non-crystalline InGaZnO$_4$ formed by cooling at 3 kelvin per picosecond, In atom (neighbours O at 2.03, 2.17, 2.20, 2.28 and 2.42 Å; H at 1.80 Å; nearest metal Ga at 2.96 Å; 1.8 Å from the defect) at interstitial H (charge -1; as H on metal; nearest metals In at 1.8 Å, Zn at 1.9 Å, Zn at 2.1 Å, Zn at 2.3 Å and In at 3.2 Å) by HSE06 ΔSCF on r²SCAN geometries (remark: not checked against measurements; a learned potential made the glass; usually not the lowest form at this charge; includes a lasting rearrangement of the glass; without the cell's charged background, about 0.2 eV higher per unit of positive charge) -> ΔE$_B$(In 3d) with respect to the pristine-film In average -0.37 eV
hydrogen loss from adsorbed CH$_3$CCH$_3$ (CH$_3$CCH$_3$* → CH$_3$CCH$_2$* + H*) on the Si/Ti-terminated C54-TiSi$_2$(131) slab with bulk axes a < b < c by harmonic transition-state theory on r²SCAN+rVV10//rev-vdW-DF2 (remark: the same calculation in rev-vdW-DF2 missed its lab check on barriers) -> 200 °C forward rate constant, log10(k/s⁻¹) 7.2, 300 °C forward rate constant, log10(k/s⁻¹) 8.2, 400 °C forward rate constant, log10(k/s⁻¹) 9.0, lg(k$_{rev}$/s⁻¹) at 300 °C, site-normalised, unit coverages 8.1